DFT results

| formula | space group | method | result |
|---|---|---|---|
| GaNi₃Sc₄ | R-3m | DFT-r2SCAN | DOS(E_F) 0.53 per eV per atom |
| LaNiZn | C2/m | DFT-r2SCAN | partial DOS of La 5d states at E_F per eV and La atom 0.82; partial DOS of La 4f states at E_F per eV and La atom 0.11; partial DOS of Ni 3d states at E_F per eV and Ni atom 0.37; partial DOS of Zn 3d states at E_F per eV and Zn atom 0.008 |
| Nb3MoMn2 | P4/mmm | DFT-r2SCAN | abs. cross section per particle volume (small sphere in water, 400–700 nm) 11 μm²/μm³; abs. cross section per particle volume (small sphere in water, 700–1350 nm) 3.5 μm²/μm³ |
| Ba₅P₆Sn₂ | Pbam | r²SCAN+rVV10 shifted to the HSE06 gap | refractive index in the long-wavelength limit 3.01; electronic contribution to the dielectric constant 9.07; real part of the complex refractive index at 589 nm 3.48; long-wavelength refractive-index anisotropy 0.054; birefringence (λ = 589 nm) 0.311; direct absorption edge (α = 1 μm⁻¹) 1.10 eV |